First-principles data

Ta3C2Si [P6_3/mmc] (-1.5% biaxial (0001) strain at constant perpendicular cell length) was studied in PET-OMat-S (machine-learned potential), where its energy relative to the unstrained cell equals 10.29 meV/atom and its mean in-plane stress, positive in tension equals -8.860 GPa.

VAsO5 (vanadyl arsenate) [P-1] (biaxially strained by +3% in the (001) plane) was studied in PBE+D3(BJ), where its energy relative to the unstrained cell equals 10.25 meV/atom and its mean in-plane stress, positive in tension equals 3.750 GPa.

Ta4AsBr [P4mm] was studied in PBE, where its density of states within about 0.2 eV of the Fermi level equals 0.677 states/eV per atom.

Within PBE, Cr11Mn4Ge5 [R-3m] is found to have a largest spin moment on one atom of 1.780 μB.